Calculated properties

At the HSE06 + SOC level, the interface of InxGa1−xAs (x = 0.3125) with GaAs1−xPx (x = 0.6875), strained to GaAs (001) shows a conduction band offset of the second layer with respect to the first layer of 0.467 eV, a valence band offset of the first layer with respect to the second layer of 0.311 eV, a theoretical band gap of the first layer of 0.878 eV and a theoretical band gap of the second layer of 1.66 eV.
According to HSE06 + SOC, the interface of InxGa1−xP (x = 0.25) with GaP, strained to GaP (001) has a conduction band offset of the second layer with respect to the first layer of 0.0655 eV, a valence band offset of the first layer with respect to the second layer of 0.130 eV, a theoretical band gap of the first layer of 2.02 eV and a theoretical band gap of the second layer of 2.22 eV.
At the HSE06 + SOC level, Zn0.3125Cd0.125Mg0.5625S0.4375Se0.5625/CdS0.75Se0.125Te0.125 on InP(001) shows a conduction band offset of the second layer with respect to the first layer of -0.882 eV, a valence band offset of the first layer with respect to the second layer of -0.501 eV, a theoretical band gap of the first layer of 2.92 eV and a theoretical band gap of the second layer of 1.54 eV.
At the HSE06 + SOC level, the interface of CdS1−xTex (x = 0.1875) with GaSb, strained to GaSb (110) (remark: this method failed a lab check: barrier for electrons) shows a conduction band offset of the second layer with respect to the first layer of 0.634 eV.
At the HSE06 + SOC level, the interface of Hg0.375Zn0.625S0.625Se0.375 with Zn0.25Cd0.1875Mg0.5625S, strained to GaAs (001) shows a conduction band offset of the second layer with respect to the first layer of 1.01 eV, a valence band offset of the first layer with respect to the second layer of 0.994 eV, a theoretical band gap of the first layer of 1.56 eV and a theoretical band gap of the second layer of 3.57 eV.
At the HSE06 + SOC level, the interface of GaAs1−xSbx (x = 0.5) with Al0.8125Ga0.1875As0.8125Sb0.1875, strained to InP (001) shows a conduction band offset of the second layer with respect to the first layer of 0.244 eV, a valence band offset of the first layer with respect to the second layer of 0.548 eV, a theoretical band gap of the first layer of 0.741 eV and a theoretical band gap of the second layer of 1.53 eV.
According to HSE06 + SOC, the interface of InxGa1−xSb (x = 0.25) with In0.0625Ga0.9375As0.25Sb0.75, strained to In0.125Al0.875Sb (001) has a conduction band offset of the second layer with respect to the first layer of -0.205 eV, a valence band offset of the first layer with respect to the second layer of -0.0137 eV, a theoretical band gap of the first layer of 0.323 eV and a theoretical band gap of the second layer of 0.104 eV.
At the a dielectric-dependent hybrid + SOC level, the interface of SrZrO3 with PbZrxTi1−xO3 (x = 0.75), strained to SrZrO3 (001) (remark: this method failed a lab check: barrier for electrons) shows a conduction band offset of the second layer with respect to the first layer of -1.36 eV.
At the HSE06 + SOC level, In0.5625Al0.4375As0.9375Sb0.0625/In0.625Ga0.375As on InP(001) shows a conduction band offset of the second layer with respect to the first layer of -0.481 eV, a valence band offset of the first layer with respect to the second layer of -0.154 eV, a theoretical band gap of the first layer of 1.17 eV and a theoretical band gap of the second layer of 0.536 eV.
According to HSE06 + SOC, In0.375Ga0.625As0.8125Sb0.1875/GaAs0.625Sb0.375 on GaAs0.625Sb0.375(110) has a conduction band offset of the second layer with respect to the first layer of 0.242 eV, a valence band offset of the first layer with respect to the second layer of -0.0581 eV, a theoretical band gap of the first layer of 0.573 eV and a theoretical band gap of the second layer of 0.757 eV.
At the a dielectric-dependent hybrid + SOC level, the interface of SrTiO3 with KNbO3, strained to KNbO3 (001) (remark: this method failed a lab check: barrier for electrons) shows a conduction band offset of the second layer with respect to the first layer of -0.635 eV.
At the HSE06 + SOC level, Ge/Hg0.125Zn0.875S0.0625Se0.9375 on Ge(110) (remark: this method failed a lab check: barrier for electrons) shows a conduction band offset of the second layer with respect to the first layer of -0.127 eV.
According to HSE06 + SOC, CdTe/Cd0.125Mg0.875Te on CdTe(110) has a conduction band offset of the second layer with respect to the first layer of 0.773 eV, a valence band offset of the first layer with respect to the second layer of 0.569 eV, a theoretical band gap of the first layer of 1.27 eV and a theoretical band gap of the second layer of 2.61 eV.
According to HSE06 + SOC, Al0.1875Ga0.8125As/Al0.0625Ga0.9375As0.8125Sb0.1875 on GaAs(001) has a conduction band offset of the second layer with respect to the first layer of -0.0693 eV, a valence band offset of the first layer with respect to the second layer of -0.361 eV, a theoretical band gap of the first layer of 1.53 eV and a theoretical band gap of the second layer of 1.10 eV.
At the HSE06 + SOC level, the interface of AlxGa1−xP (x = 0.9375) with AlxGa1−xP (x = 0.1875), strained to GaP (110) shows a conduction band offset of the second layer with respect to the first layer of 0.477 eV, a valence band offset of the first layer with respect to the second layer of -0.432 eV, a theoretical band gap of the first layer of 2.19 eV and a theoretical band gap of the second layer of 2.24 eV.
According to HSE06 + SOC, InAs/In0.625Ga0.375As0.5Sb0.5 on InAs(110) has a conduction band offset of the second layer with respect to the first layer of 0.387 eV, a valence band offset of the first layer with respect to the second layer of -0.411 eV, a theoretical band gap of the first layer of 0.300 eV and a theoretical band gap of the second layer of 0.276 eV.
At the a dielectric-dependent hybrid + SOC level, the interface of LaScO3 with BaSnO3, strained to LaScO3 (001) (remark: this method failed a lab check: barrier for electrons) shows a conduction band offset of the second layer with respect to the first layer of -3.26 eV.
According to HSE06 + SOC, the interface of AlxGa1−xN (x = 0.1875) with InxGa1−xN (x = 0.1875), strained to Al0.1875Ga0.8125N (0001) has a conduction band offset of the second layer with respect to the first layer of -0.767 eV, a theoretical band gap of the first layer of 3.60 eV and a theoretical band gap of the second layer of 2.39 eV.
According to HSE06 + SOC, Zn0.3125Cd0.6875Te/Zn0.3125Cd0.5Mg0.1875Se0.3125Te0.6875 on Zn0.3125Cd0.5Mg0.1875Se0.3125Te0.6875(001) has a conduction band offset of the second layer with respect to the first layer of -0.160 eV, a valence band offset of the first layer with respect to the second layer of 0.328 eV, a theoretical band gap of the first layer of 1.39 eV and a theoretical band gap of the second layer of 1.55 eV.
According to HSE06 + SOC, the interface of In0.5625Al0.4375As0.9375Sb0.0625 with Hg0.125Zn0.875S0.375Te0.625, strained to InAs0.3125P0.6875 (110) (remark: this method failed a lab check: barrier for electrons) has a conduction band offset of the second layer with respect to the first layer of 0.200 eV.
According to HSE06 + SOC, the interface of In0.1875Al0.125Ga0.6875As with GaAs1−xPx (x = 0.875), strained to GaAs (001) has a conduction band offset of the second layer with respect to the first layer of 0.136 eV, a valence band offset of the first layer with respect to the second layer of 0.249 eV, a theoretical band gap of the first layer of 1.23 eV and a theoretical band gap of the second layer of 1.61 eV.
At the a dielectric-dependent hybrid + SOC level, the interface of β-(AlxGa1−x)2O3 (x = 0.125) with β-(InxGa1−x)2O3 (x = 0.125), strained to β-In0.25Ga1.75O3 (010) shows a conduction band offset of the second layer with respect to the first layer of -0.403 eV, a theoretical band gap of the first layer of 5.05 eV and a theoretical band gap of the second layer of 4.75 eV.
At the HSE06 + SOC level, the interface of MgS1−xSex (x = 0.4375) with ZnS1−xSex (x = 0.5625), strained to ZnSe (001) shows a conduction band offset of the second layer with respect to the first layer of -0.423 eV, a valence band offset of the first layer with respect to the second layer of -0.868 eV, a theoretical band gap of the first layer of 3.84 eV and a theoretical band gap of the second layer of 2.55 eV.
According to a dielectric-dependent hybrid + SOC, the interface of SrxPb1−xZrO3 (x = 0.5) with SrxPb1−xSnO3 (x = 0.5), strained to SrZrO3 (001) (remark: this method failed a lab check: barrier for electrons) has a conduction band offset of the second layer with respect to the first layer of -1.51 eV.
At the HSE06 + SOC level, the interface of ZnxCd1−xSe (x = 0.375) with Cd0.4375Mg0.5625S0.4375Se0.125Te0.4375, strained to GaSb (001) shows a conduction band offset of the second layer with respect to the first layer of 0.641 eV, a valence band offset of the first layer with respect to the second layer of 0.0183 eV, a theoretical band gap of the first layer of 1.49 eV and a theoretical band gap of the second layer of 2.15 eV.
At the HSE06 + SOC level, the interface of In0.5625Al0.25Ga0.1875As with InAs1−xPx (x = 0.75), strained to InP (110) shows a conduction band offset of the second layer with respect to the first layer of -0.0198 eV, a valence band offset of the first layer with respect to the second layer of 0.149 eV, a theoretical band gap of the first layer of 0.985 eV and a theoretical band gap of the second layer of 1.11 eV.
According to HSE06 + SOC, the interface of AlP with AlAs, strained to GaAs (110) has a conduction band offset of the second layer with respect to the first layer of 0.287 eV, a valence band offset of the first layer with respect to the second layer of -0.366 eV, a theoretical band gap of the first layer of 2.05 eV and a theoretical band gap of the second layer of 1.97 eV.
According to a dielectric-dependent hybrid + SOC, the interface of YScO3 with SrTiO3, strained to YAl0.25Lu0.75O3 (001) (remark: this method failed a lab check: barrier for electrons) has a conduction band offset of the second layer with respect to the first layer of -2.92 eV.
At the HSE06 + SOC level, the interface of ZnS1−xTex (x = 0.3125) with ZnSe, strained to GaAs (001) shows a conduction band offset of the second layer with respect to the first layer of -0.0760 eV, a valence band offset of the first layer with respect to the second layer of 0.361 eV, a theoretical band gap of the first layer of 2.03 eV and a theoretical band gap of the second layer of 2.32 eV.
At the HSE06 + SOC level, the interface of GaAs with Al0.4375Ga0.5625As0.8125P0.1875, strained to GaAs (001) shows a conduction band offset of the second layer with respect to the first layer of 0.289 eV, a valence band offset of the first layer with respect to the second layer of 0.317 eV, a theoretical band gap of the first layer of 1.30 eV and a theoretical band gap of the second layer of 1.91 eV.
At the HSE06 + SOC level, AlAs0.6875Sb0.3125/In0.4375Ga0.5625As on InP(001) shows a conduction band offset of the second layer with respect to the first layer of -0.758 eV, a valence band offset of the first layer with respect to the second layer of -0.138 eV, a theoretical band gap of the first layer of 1.52 eV and a theoretical band gap of the second layer of 0.627 eV.
At the HSE06 + SOC level, the interface of AlAs1−xPx (x = 0.625) with GaAs1−xPx (x = 0.625), strained to GaP (001) shows a conduction band offset of the second layer with respect to the first layer of 0.574 eV, a valence band offset of the first layer with respect to the second layer of -0.589 eV, a theoretical band gap of the first layer of 1.90 eV and a theoretical band gap of the second layer of 1.89 eV.